DFT results

MACE-MPA-0 (machine-learned potential) gives AlAs2Ga2Sb (11-20) (space group P3m1) (8.2 Å thin film) a surface energy γ of 0.49 J/m2.

r2SCAN predicts that B2 CdSr (110) (11.2 Å thin film) has a surface energy γ of 0.57 J/m2.

r2SCAN predicts that the (11-20) surface of ScCu2N2I (space group P-6m2) (6.5 Å film) has an electronic density of states near the Fermi level (within about 0.2 eV) of 0.666 states/eV per atom.

PBE+D3 gives AlGaN2 (11-20) (space group P3m1) (7.9 Å thin film) a theoretical lowest direct bandgap of 2.149 eV.